Si(CH3)2* → SiCH3* + CH3* on Ru(0001) | optB88-vdW//rev-vdW-DF2 (remark: not checked against measurements) | energy change of the surface reaction, each species adsorbed on its own -0.45 eV